Relaxed structures from a DFT study of Sn on Ga's site at the As core of the 30° Shockley partial in GaAs (F-43m)

They can include metastable forms and reference structures, such as a clean host or a free molecule. Learned potentials proposed many of the starting structures, and made any amorphous part.

The defect in the dipole's cell (As288Ga287Sn, charge -1), relaxed in r2SCAN:
576
Lattice="21.4436 -19.6645 0.9696 20.3312 19.6645 -0.8532 0 0 16.0337" pbc="T T T"
As 12.498 9.41 -0.357
Ga 28.731 10.251 -0.29
As 17.199 6.134 -0.182
As 24.158 6.128 -0.151
Ga 26.463 6.949 -0.206
As 19.494 9.397 -0.162
As 26.434 9.401 -0.21
Ga 14.832 10.218 -0.23
Ga 21.811 10.213 -0.156
As 14.856 12.678 -0.203
Ga 24.128 13.49 -0.151
As 21.919 2.854 -0.071
Ga 17.264 3.681 -0.116
Ga 24.223 3.676 -0.098
Ga 19.52 6.944 -0.15
As 21.815 12.667 -0.121
Ga 17.189 13.488 -0.129
As 24.16 15.942 -0.075
Ga 15.171 0.416 0.046
Ga 22.033 0.401 0.046
As 17.249 15.942 -0.042
Ga 19.581 16.775 -0.013
Ga 26.862 -2.857 0.237
Ga 12.946 -2.934 0.279
As 12.919 -0.468 0.262
As 29.295 -6.938 0.403
Ga 10.704 -6.175 0.435
As 10.666 -3.744 0.442
As 31.642 -3.586 0.395
Ga 31.623 -6.068 0.497
As 8.395 -6.979 0.593
Ga 6.134 -2.88 0.729
Ga 33.998 -2.808 0.863
As 6.24 -0.423 0.923
Ga 3.98 0.416 0.946
As 41.204 -0.427 1.116
Ga 38.923 0.41 1.17
As 4.234 2.872 1.21
As 34.159 -0.366 1.282
Ga 6.602 3.656 1.297
As 6.646 6.126 1.382
Ga 34.49 3.748 1.506
As 34.53 6.189 1.534
Ga 8.983 6.931 1.565
Ga 11.329 10.255 1.62
As 11.418 2.794 1.707
As 32.19 2.997 1.674
As 13.689 6.128 1.726
Ga 29.912 7.008 1.669
As 29.893 9.448 1.69
As 9.43 -0.555 1.775
Ga 13.724 3.668 1.81
Ga 27.683 3.685 1.849
As 27.626 6.141 1.789
Ga 16.017 6.945 1.808
As 16.003 9.402 1.787
As 22.966 9.393 1.844
Ga 18.329 10.215 1.84
Ga 25.276 10.212 1.804
As 25.27 12.661 1.837
As 18.435 2.857 1.912
As 25.386 2.859 1.91
Ga 20.748 3.672 1.92
As 20.684 6.124 1.863
Ga 22.996 6.941 1.853
As 18.344 12.671 1.876
Ga 20.666 13.491 1.894
As 23.225 -0.42 2.047
As 30.043 -0.408 1.953
Ga 25.524 0.406 2.008
As 20.718 15.946 1.979
Ga 23.039 16.78 1.957
As 16.265 -0.414 2.1
Ga 18.567 0.407 2.061
As 18.729 -16.79 2.212
Ga 21.044 -15.961 2.182
As 21.048 -3.687 2.188
Ga 16.393 -2.869 2.206
Ga 23.359 -2.872 2.191
Ga 11.579 0.357 2.18
As 21.11 -13.505 2.255
Ga 16.502 -12.67 2.311
Ga 23.431 -12.687 2.269
As 16.506 -10.22 2.331
As 23.453 -10.23 2.293
Ga 18.815 -9.407 2.29
Ga 25.779 -9.419 2.338
As 18.793 -6.954 2.27
As 25.771 -6.961 2.308
Ga 14.148 -6.151 2.344
Ga 21.104 -6.14 2.257
As 14.101 -3.701 2.299
As 28.054 -3.68 2.284
Ga 30.373 -2.821 2.321
Ga 11.868 -9.401 2.446
Ga 28.095 -6.136 2.38
Ga 32.168 0.657 2.376
As 30.45 -10.256 2.489
As 11.84 -6.951 2.453
As 32.793 -6.933 2.537
Ga 9.522 -2.849 2.464
Ga 7.241 -6.179 2.622
As 7.256 -3.746 2.691
Ga 35.135 -6.149 2.76
As 35.189 -3.692 2.846
Ga 37.545 -2.891 2.941
Ga 7.561 0.382 2.943
As 2.858 -0.419 2.963
Ga 0.568 0.415 3.032
As 37.781 -0.438 3.154
Ga 35.501 0.365 3.248
As 7.778 2.832 3.32
As 35.617 2.853 3.459
Ga 10.145 3.591 3.618
As 10.163 6.078 3.603
Ga 33.378 7.003 3.551
Ga 31.086 3.853 3.688
As 31.052 6.268 3.676
Ga 12.49 6.932 3.703
As 12.496 9.408 3.652
Ga 28.74 10.232 3.719
As 14.928 2.849 3.848
As 28.844 2.864 3.84
As 17.192 6.125 3.827
Ga 26.468 6.954 3.8
As 19.492 9.394 3.846
As 26.436 9.403 3.798
Ga 14.828 10.221 3.778
As 14.848 12.684 3.808
As 21.921 2.854 3.933
Ga 17.25 3.67 3.895
Ga 24.223 3.673 3.908
As 24.163 6.127 3.854
Ga 19.514 6.939 3.859
Ga 21.81 10.212 3.852
As 21.818 12.667 3.888
Ga 17.182 13.49 3.883
Ga 24.133 13.49 3.86
As 24.173 15.946 3.94
Ga 22.061 0.402 4.038
Ga 28.916 0.383 3.977
As 17.236 15.945 3.977
Ga 19.567 16.776 3.997
As 19.766 -0.418 4.055
As 26.633 -0.421 4.054
Ga 15.057 0.402 4.09
As 22.19 -16.786 4.178
Ga 17.579 -15.967 4.233
Ga 24.524 -15.962 4.188
As 17.576 -3.69 4.205
As 24.536 -3.695 4.218
Ga 19.877 -2.87 4.179
As 12.75 -0.437 4.212
As 17.643 -13.508 4.297
As 24.59 -13.504 4.274
Ga 19.954 -12.687 4.266
Ga 26.924 -12.694 4.341
As 19.971 -10.23 4.29
Ga 15.35 -9.411 4.344
Ga 22.287 -9.414 4.292
As 15.328 -6.965 4.328
As 22.271 -6.959 4.269
Ga 17.63 -6.142 4.271
Ga 24.591 -6.149 4.296
Ga 12.925 -2.885 4.303
Ga 26.852 -2.866 4.253
As 13.045 -10.224 4.417
As 26.954 -10.229 4.358
As 29.299 -6.933 4.411
As 31.658 -3.584 4.4
Ga 29.285 -9.407 4.465
Ga 10.676 -6.131 4.478
Ga 31.629 -6.066 4.502
As 10.628 -3.668 4.494
As 8.389 -6.99 4.606
Ga 6.16 -2.9 4.736
Ga 34.037 -2.845 4.855
As 6.346 -0.438 4.91
Ga 32.251 0.653 4.859
Ga 4.053 0.416 4.971
As 41.159 -0.424 5.128
Ga 38.87 0.412 5.202
As 4.241 2.876 5.221
As 34.369 -0.431 5.276
Ga 6.592 3.687 5.297
As 6.643 6.146 5.39
Ga 34.51 3.753 5.479
As 34.537 6.192 5.531
As 32.227 2.977 5.636
Ga 8.985 6.932 5.567
Ga 11.327 10.257 5.628
As 11.378 2.778 5.714
As 13.676 6.109 5.736
Ga 29.907 7.009 5.709
As 29.893 9.444 5.713
Ga 13.713 3.642 5.814
Ga 27.674 3.686 5.827
As 27.621 6.141 5.798
Ga 16.008 6.933 5.815
As 15.998 9.393 5.792
Ga 18.325 10.207 5.847
Ga 25.274 10.203 5.815
As 30.241 -0.35 5.948
As 18.444 2.856 5.914
As 25.38 2.857 5.918
Ga 20.753 3.672 5.926
As 20.686 6.124 5.868
Ga 22.998 6.938 5.858
As 22.964 9.389 5.852
As 18.342 12.663 5.881
As 25.261 12.65 5.852
Ga 20.664 13.486 5.9
Ga 18.603 0.406 6.039
Ga 25.489 0.403 6.043
As 20.712 15.941 5.981
Ga 23.03 16.779 5.962
As 16.318 -0.425 6.054
As 23.203 -0.425 6.066
As 18.717 -16.788 6.223
Ga 21.036 -15.96 6.192
As 21.047 -3.69 6.196
Ga 16.415 -2.878 6.203
Ga 23.356 -2.875 6.201
As 21.105 -13.503 6.264
Ga 16.508 -12.67 6.314
Ga 23.428 -12.683 6.277
As 16.51 -10.223 6.337
As 23.454 -10.225 6.301
Ga 18.817 -9.408 6.297
As 18.794 -6.956 6.277
As 25.778 -6.952 6.318
Ga 14.165 -6.168 6.337
Ga 21.104 -6.142 6.265
As 14.127 -3.718 6.273
As 28.076 -3.659 6.29
Ga 30.401 -2.783 6.319
Ga 11.612 0.366 6.263
Ga 11.882 -9.446 6.433
Ga 25.781 -9.413 6.35
As 11.871 -7.01 6.421
Ga 28.105 -6.121 6.387
As 30.45 -10.256 6.496
As 32.789 -6.932 6.548
Ga 7.235 -6.207 6.636
Ga 9.53 -3.007 6.617
As 7.228 -3.771 6.726
Ga 35.129 -6.147 6.778
As 35.172 -3.688 6.879
As 2.843 -0.418 6.94
Ga 37.523 -2.878 6.958
Ga 0.563 0.418 7.009
Ga 7.337 0.416 7.005
As 37.696 -0.418 7.197
As 9.516 -0.622 7.284
Ga 35.404 0.446 7.331
As 7.751 2.844 7.32
As 35.597 2.904 7.479
Ga 10.141 3.595 7.631
As 10.154 6.079 7.611
Ga 33.379 6.98 7.558
Ga 31.086 3.728 7.674
As 31.073 6.179 7.675
Ga 12.486 6.93 7.708
As 12.494 9.405 7.659
Ga 28.729 10.229 7.73
As 14.952 2.849 7.848
As 28.814 2.885 7.839
As 17.199 6.131 7.833
Ga 26.463 6.941 7.811
As 26.431 9.39 7.808
Ga 14.828 10.214 7.785
As 14.852 12.674 7.813
Ga 28.999 0.441 7.913
As 21.922 2.852 7.942
Ga 17.265 3.679 7.896
Ga 24.224 3.673 7.917
As 24.157 6.125 7.864
Ga 19.519 6.942 7.866
As 19.491 9.395 7.854
Ga 21.809 10.209 7.861
As 21.808 12.663 7.898
Ga 17.184 13.486 7.886
Ga 24.12 13.481 7.871
As 26.7 -0.41 8.033
As 17.241 15.941 7.972
As 24.14 15.933 7.951
Ga 19.57 16.775 8
As 12.973 -0.469 8.136
As 19.757 -0.42 8.065
Ga 15.216 0.408 8.055
Ga 22.048 0.4 8.054
As 22.187 -16.785 8.183
Ga 17.578 -15.959 8.248
Ga 24.519 -15.959 8.197
As 17.58 -3.695 8.213
As 24.543 -3.687 8.226
Ga 19.879 -2.872 8.187
As 17.64 -13.502 8.309
As 24.587 -13.502 8.281
Ga 19.952 -12.684 8.277
As 19.971 -10.227 8.3
Ga 22.288 -9.411 8.302
As 15.33 -6.976 8.333
As 22.274 -6.956 8.278
Ga 17.631 -6.148 8.28
Ga 24.595 -6.143 8.305
Ga 12.988 -2.932 8.289
Ga 26.861 -2.858 8.254
Ga 26.922 -12.697 8.357
As 13.041 -10.243 8.427
As 26.952 -10.231 8.37
Ga 15.347 -9.425 8.351
As 29.294 -6.934 8.421
As 31.642 -3.584 8.412
Ga 29.283 -9.408 8.472
Ga 10.737 -6.31 8.47
Ga 31.623 -6.066 8.513
As 10.758 -3.903 8.482
As 8.397 -7.005 8.616
Ga 6.109 -2.9 8.754
Ga 33.998 -2.806 8.879
As 6.142 -0.433 8.937
Ga 3.901 0.431 9.001
As 41.186 -0.426 9.117
Ga 38.909 0.413 9.177
As 4.216 2.878 9.237
As 34.159 -0.364 9.296
Ga 6.584 3.665 9.321
As 6.638 6.13 9.406
Ga 34.489 3.748 9.524
As 34.528 6.189 9.553
Ga 8.978 6.931 9.575
Ga 11.327 10.254 9.635
As 11.431 2.806 9.698
As 32.189 2.996 9.692
As 13.693 6.128 9.738
Ga 29.911 6.995 9.687
As 29.897 9.431 9.708
As 9.571 -0.638 9.836
Ga 13.748 3.671 9.81
As 27.624 6.134 9.807
Ga 16.021 6.945 9.822
As 16.002 9.401 9.802
Ga 25.277 10.208 9.821
As 18.447 2.858 9.921
As 25.385 2.856 9.927
Ga 20.756 3.675 9.934
Ga 27.681 3.68 9.867
As 20.688 6.126 9.877
Ga 22.999 6.941 9.869
As 22.967 9.392 9.86
Ga 18.327 10.213 9.856
As 18.337 12.668 9.893
As 25.27 12.657 9.855
Ga 20.657 13.486 9.912
As 30.041 -0.408 9.972
Ga 25.523 0.403 10.027
As 20.697 15.94 9.995
Ga 23.012 16.774 9.978
As 16.343 -0.425 10.082
As 23.224 -0.421 10.066
Ga 11.76 0.386 10.054
Ga 18.621 0.409 10.063
As 18.723 -16.789 10.229
Ga 21.037 -15.958 10.201
As 21.049 -3.687 10.206
Ga 16.432 -2.881 10.216
Ga 23.36 -2.872 10.209
As 21.105 -13.502 10.273
Ga 16.501 -12.672 10.329
Ga 23.426 -12.685 10.287
As 23.45 -10.228 10.311
Ga 18.814 -9.408 10.308
As 18.794 -6.956 10.288
As 25.769 -6.96 10.329
Ga 14.175 -6.184 10.346
Ga 21.105 -6.141 10.274
As 14.149 -3.733 10.287
As 28.052 -3.679 10.303
Ga 30.372 -2.82 10.339
As 16.506 -10.223 10.35
Ga 25.777 -9.419 10.362
Ga 28.093 -6.135 10.399
Ga 9.58 -3.035 10.437
Ga 32.168 0.656 10.394
As 30.448 -10.257 10.504
Ga 11.892 -9.473 10.461
As 11.89 -7.046 10.467
As 32.792 -6.934 10.554
Ga 7.244 -6.188 10.64
As 7.256 -3.747 10.709
Ga 35.133 -6.15 10.775
As 35.186 -3.692 10.862
Ga 7.463 0.354 10.891
Ga 37.542 -2.891 10.957
As 2.776 -0.426 10.982
Ga 0.509 0.42 11.046
As 37.779 -0.437 11.169
Ga 35.5 0.366 11.265
As 7.792 2.794 11.315
As 35.614 2.855 11.479
Ga 10.149 3.597 11.602
As 10.163 6.081 11.611
Ga 33.382 6.993 11.58
Ga 31.085 3.851 11.707
As 31.053 6.265 11.697
Ga 12.495 6.934 11.714
As 12.495 9.408 11.667
Ga 28.74 10.227 11.733
As 17.201 6.132 11.842
Ga 26.468 6.951 11.817
As 26.436 9.399 11.814
Ga 14.828 10.222 11.794
As 14.846 12.684 11.824
As 14.952 2.857 11.854
As 28.843 2.863 11.859
Ga 17.271 3.68 11.906
Ga 24.223 3.673 11.926
As 24.163 6.126 11.872
Ga 19.521 6.943 11.874
As 19.494 9.396 11.862
Ga 21.811 10.212 11.868
As 21.814 12.665 11.903
Ga 17.179 13.489 11.901
Ga 24.127 13.487 11.875
As 24.162 15.938 11.947
As 12.924 -0.485 12.05
Ga 28.914 0.383 11.997
As 21.921 2.854 11.951
As 17.23 15.944 11.994
Ga 19.559 16.775 12.017
As 19.771 -0.416 12.083
As 26.63 -0.421 12.075
Ga 15.184 0.416 12.054
Ga 22.065 0.403 12.061
As 22.177 -16.785 12.197
Ga 24.512 -15.956 12.217
As 17.584 -3.691 12.231
As 24.534 -3.693 12.239
Ga 19.884 -2.869 12.2
Ga 17.576 -15.965 12.252
As 17.64 -13.506 12.318
As 24.583 -13.5 12.294
Ga 19.951 -12.685 12.286
As 19.968 -10.228 12.311
Ga 22.284 -9.413 12.312
As 22.269 -6.958 12.29
Ga 17.634 -6.144 12.293
Ga 24.589 -6.147 12.316
Ga 12.964 -2.952 12.276
Ga 26.85 -2.865 12.272
Ga 26.923 -12.704 12.372
As 26.953 -10.236 12.38
Ga 15.351 -9.414 12.366
As 15.332 -6.966 12.354
As 29.298 -6.936 12.429
As 31.657 -3.584 12.418
As 13.051 -10.237 12.457
Ga 29.284 -9.411 12.483
Ga 10.716 -6.219 12.459
Ga 31.628 -6.068 12.52
As 10.692 -3.786 12.461
As 8.399 -6.997 12.619
Ga 6.135 -2.877 12.747
Ga 34.037 -2.846 12.873
As 6.245 -0.421 12.903
Ga 32.253 0.652 12.878
Ga 3.976 0.415 12.965
As 41.141 -0.425 13.157
Ga 38.858 0.412 13.226
As 4.237 2.867 13.236
As 34.373 -0.432 13.295
Ga 6.612 3.628 13.329
As 6.649 6.105 13.407
Ga 34.51 3.754 13.503
As 34.537 6.194 13.562
Ga 8.983 6.919 13.586
Ga 11.327 10.253 13.645
As 9.316 -0.633 13.678
As 11.42 2.917 13.719
As 32.227 2.977 13.656
As 13.696 6.14 13.75
Ga 29.906 7.014 13.727
As 29.893 9.449 13.731
Ga 13.778 3.686 13.831
Ga 27.673 3.688 13.845
As 27.621 6.143 13.816
Ga 16.026 6.952 13.831
As 16.006 9.406 13.809
Ga 25.276 10.209 13.83
As 18.444 2.859 13.934
As 25.378 2.858 13.937
Ga 20.755 3.673 13.945
As 20.687 6.126 13.886
Ga 22.999 6.94 13.876
As 22.967 9.392 13.868
Ga 18.332 10.214 13.864
As 18.345 12.668 13.898
As 25.268 12.657 13.862
Ga 20.666 13.488 13.917
As 30.242 -0.351 13.966
As 20.715 15.942 13.997
Ga 23.033 16.777 13.976
As 16.307 -0.421 14.087
As 23.198 -0.422 14.093
Ga 18.599 0.409 14.068
Ga 25.486 0.404 14.065
As 18.713 -16.789 14.242
Ga 21.031 -15.959 14.213
As 21.043 -3.687 14.222
Ga 16.413 -2.876 14.224
Ga 23.354 -2.873 14.222
Sn 11.621 0.33 14.157
As 21.103 -13.503 14.283
Ga 16.506 -12.667 14.337
Ga 23.425 -12.682 14.298
As 23.453 -10.224 14.319
Ga 18.814 -9.406 14.32
As 18.791 -6.953 14.303
As 25.778 -6.953 14.335
Ga 21.102 -6.14 14.287
As 14.122 -3.704 14.301
As 28.076 -3.66 14.307
Ga 30.401 -2.784 14.337
As 16.507 -10.218 14.364
Ga 25.781 -9.413 14.368
Ga 14.16 -6.159 14.358
Ga 28.105 -6.122 14.404
As 30.45 -10.265 14.512
Ga 11.88 -9.433 14.467
As 11.866 -6.994 14.462
Ga 9.53 -2.918 14.478
As 32.789 -6.935 14.565
Ga 7.239 -6.183 14.644
As 7.241 -3.749 14.717
Ga 35.129 -6.148 14.796
As 35.172 -3.689 14.898
Ga 37.524 -2.879 14.979
As 2.833 -0.422 14.961
Ga 7.533 0.338 15.012
Ga 0.559 0.417 15.034
As 37.699 -0.42 15.225
Ga 35.407 0.443 15.354
As 7.797 2.799 15.351
As 35.599 2.901 15.499
As 10.163 6.087 15.631
Ga 33.375 6.997 15.585
Ga 10.147 3.605 15.69
Ga 31.086 3.733 15.692
As 31.072 6.185 15.694
Ga 12.494 6.937 15.73
Ga 29.001 0.443 15.929
As 14.946 2.86 15.878
As 28.815 2.888 15.856
As 26.702 -0.409 16.05
As 19.733 -0.416 16.101
As 22.191 -16.786 16.198
Ga 24.525 -15.96 16.214
As 17.563 -3.685 16.243
As 24.544 -3.686 16.243
Ga 19.868 -2.868 16.211
Ga 17.579 -15.96 16.267
As 17.641 -13.503 16.328
As 24.59 -13.503 16.297
Ga 19.953 -12.684 16.296
As 19.972 -10.228 16.319
Ga 22.288 -9.411 16.32
As 22.275 -6.956 16.296
Ga 17.62 -6.14 16.304
Ga 24.595 -6.142 16.321
Ga 26.929 -12.708 16.368
As 26.955 -10.239 16.382
Ga 15.34 -9.408 16.375
As 15.314 -6.956 16.365
As 13.033 -10.219 16.464
Ga 29.285 -9.413 16.488
